Calculated properties

Within r2SCAN+rVV10, ZrPtS$_3$Se (space group Cm, monoclinic) is found to have an avg. NN distance at the Zr site (6 neighbors) of 2.598 angstrom.
Within r2SCAN, Zr$_2$V$_2$CN$_3$ (space group Pm, monoclinic) is found to have an avg. NN distance at the Zr site (6 neighbors) of 2.245 angstrom.
Within r2SCAN, Rb2ZrCl2Br4 (space group C2/m) is found to have an avg. NN distance at the Zr site (6 neighbors) of 2.582 angstrom.